At the r2SCAN+rVV10 level, the (100) surface of Si2ON2 [Cmc21] shows a surface energy γ of 2.89 J/m².
According to PBEsol, the (210) surface of cubic WC (remark: perhaps lowered by a distortion) has a surface energy γ of 1.48 J/m². In the lab, WC (P-6m2) shows a mean surface energy of 2.8 J/m².
According to r2SCAN, the (10-11) surface of KRbAs [R-3m] has a surface energy γ of 0.25 J/m².
At the r2SCAN+rVV10 level, the (10-17) surface of CuSr2O2Cl [R-3m] shows a surface energy γ of 0.73 J/m².
According to r2SCAN, the (100) surface of CrAlP2O2N4 [P-1] has a surface energy γ of 0.90 J/m².
At the r2SCAN level, the (017) surface of OsReTa2HfB2 [Amm2] shows a surface energy γ of 3.29 J/m².
According to r2SCAN, the (11-20) surface of Sr3Pd2Cu [P-3m1] has a surface energy γ of 0.55 J/m².
At the r2SCAN level, the (221) surface of GaCu3S4 [P-43m] shows a surface energy γ of 0.63 J/m².
At the r2SCAN+rVV10 level, the (111) surface of Cs2Si2Te2Se3 [P2_13] shows a surface energy γ of 0.17 J/m².
According to r2SCAN, the (201) surface of NiBe2O3 [P-4m2] (no spin) (remark: may be polar) has a surface energy γ of 1.72 J/m².
According to r2SCAN, the (010) surface of PrNdW2N6 [Pc] has a surface energy γ of 1.49 J/m².
According to r2SCAN, the (11-26) surface of SnAlCo4Mn2 [R-3m] has a surface energy γ of 2.20 J/m².
According to r2SCAN+rVV10, the (114) surface of SnIn2ZnAs4 [I-4] has a surface energy γ of 0.84 J/m².
According to r2SCAN+rVV10, the (11-1) surface of SiPF7 [P1] has a surface energy γ of 0.13 J/m².
According to r2SCAN+rVV10, the (01-15) surface of LiGe2SbTe4 [R3m] has a surface energy γ of 0.39 J/m².
At the r2SCAN+rVV10 level, the (311) surface of RbAsCl6 [F-43m] (remark: may be polar) shows a surface energy γ of 0.20 J/m².